Simulation summary

* Ga2AlInO6 (space group R3): GGA-PBEsol energy of mixing from GaAlO3 and GaInO3 in the R3c structure 20.25 meV/atom